Calculated properties

* La2Y2Zr3O12 (space group R-3), Lu substituting for La, 1 in 4: r2SCAN meta-GGA ΔE_sub 0.10 eV
* Co3FeNi8 (space group P-31m), (10-10) face, slab thickness = 11.0 Å: DFT (PBEsol) avg. NN distance rNN 2.399 Å, separation of the film's two opposite outermost atomic planes 9.698 Å, minimum interatomic distance 2.327 Å
* Ni5Si2 (space group Cccm), (110) face, slab thickness = 10.0 Å: BLYP electronic DOS in a window of about ±0.2 eV centered on the Fermi energy 0.675 states/eV per atom
* fergusonite YNbO4 (space group C2/c), Co substituting for Nb, 1 in 4: BEEF-vdW (remark: doubtful: it includes the strain energy of another functional's geometry) ΔE_sub 8.80 eV
* HNi2 (space group P-3m1), (10-11) face, slab thickness = 9.6 Å: MVS net magnetic moment μ 0.39 μB per atom
* AlAu2 (space group I41/amd), H(i)^{0}, 30-atom simulation cell: r2SCAN meta-GGA maximum host-atom displacement 0.099 Å
* MoVSe4 (space group Pmma): OFR2 electronic DOS in a window of about ±0.4 eV centered on the Fermi energy 0.470 states/eV per atom, spin polarisation of the electronic states near the Fermi level -17.04 %, maximum site-projected spin moment 0.707 Bohr magnetons
* Mg4AuSn (space group R-3m), neutral Au interstitial, 24-atom cell: DFT-LDA electronic DOS in a window of about ±0.4 eV centered on the Fermi energy 0.358 states/eV per atom
* BaGa4O8Sr (space group P-31m), Ba(i)^{0}, pure-element reservoirs, 42-atom supercell: r2SCAN+SOC (remark: doubtful: it includes the strain energy of another functional's geometry) defect formation enthalpy ΔHf 3.26 eV
* CHf2Ru6 (space group Fm-3m): r2SCAN meta-GGA cell volume per atom 14.0 A^3/atom
* NbO6Pb2Ti (space group P4/mmm), Bi(Pb), sublattice concentration 1/8: DFT-LDA (remark: doubtful: it includes the strain energy of another functional's geometry) ΔE_sub 1.67 eV
* HfPd4Si4W3 (space group Pm): r2SCAN meta-GGA cell volume per atom 14.8 A^3/atom
* NaGaGeS4 (space group I-4), Fe substituting for Ge, 1 in 4: WC total spin magnetic moment of the cell 4 Bohr magnetons, maximum site-projected spin moment 2.816 Bohr magnetons
* InSn (space group I41/amd), (110) face, slab thickness = 6.9 Å: BEEF-vdW vacuum work function 4.18 eV
* Cl6LuNa3 (space group R3), V(Cl)^{0} (site 1 of 2), pure-element reservoirs, 30-atom supercell: DFT-LDA (remark: doubtful: it includes the strain energy of another functional's geometry) defect formation enthalpy ΔHf 4.89 eV
* Cu6Zn (space group R-3), Cd(Zn), sublattice concentration 1/4: SevenNet-l3i5 (machine-learned potential) ΔE_sub 0.82 eV
* As2Nb5Si (space group C2/c), V(Si)^{0}, 32-atom simulation cell: r2SCAN meta-GGA electronic DOS in a window of about ±0.4 eV centered on the Fermi energy 0.516 states/eV per atom
* Al3Ga2P5 (space group R3m), (11-20) face, slab thickness = 7.7 Å: DFT (PBEsol) electron affinity (EA) 4.41 eV
* Zr3PAs (space group Cmcm): PET-OMat-S (machine-learned potential) Hill shear modulus 43.71 GPa, Young's modulus (Voigt–Reuss–Hill average) 116.9 GPa, Γ-point frequency of the computational cell's topmost phonon branch 331.3 1/cm, Poisson's ratio (Hill) 0.338, longitudinal wave velocity of the polycrystalline aggregate 5.364 km s⁻¹, S-wave velocity of the polycrystalline material 2.656 km s⁻¹
* Al3Ir2NiY3 (space group P-62m): MACE-MPA-0 (machine-learned potential) (remark: without LO-TO splitting) maximum zone-center phonon frequency (no LO-TO splitting) 277 1/cm
* InAl5N5As (space group P3m1): DFT-LDA electronic DOS in a window of about ±0.4 eV centered on the Fermi energy 0.119 states/eV per atom
* Fe7Ga3 (space group C2/m), (100) face, slab thickness = 12.7 Å: PBEsol+DMFT long-time d-shell moment in the paramagnet (maximum over sites) 2.440 Bohr magnetons, largest instantaneous d-shell magnetic moment 2.687 Bohr magnetons
* Y2ScAu (space group Imm2), (100) surface, 5.4 Å film: SCAN+rVV10 vacuum work function 3.43 eV
* tetragonal BaO3Ti, Hf(Ti), doped with 25% hafnium: ωB97X theoretical widest DOS gap near the Fermi level EF 8.600 eV, theoretical occupied-unoccupied gap 8.600 eV; vs experiment: undoped BaO3Ti (tetragonal, P4mm): band gap = 3.2 eV